1. amorphous Si3N4 with surface densities of 4.3 NH2 and 4.3 NH per nm², reaction N-[C2H6ClSi]* + MoO2Cl2 → N-MoOCl2(O[C2H6ClSi])* at a full inhibitor layer of dichlorodimethylsilane (bound by SiMe2Cl2 + H* → SiC2H6Cl* + HCl; 2.6 per nm²), less one molecule per cell,, lateral cell area: 1.16 nm²: rev-vdW-DF2//r²SCAN+rVV10 (remark: not checked against measurements; its edge-sharing tetrahedra may be unusually reactive; one patch of a glass that a learned potential made; the slab has a lower form) ΔE‡ relative to the separated reactants 1.43 eV, reaction barrier from the adsorbed state 2.49 eV, energy of the adsorbed products relative to the separated reactants -0.61 eV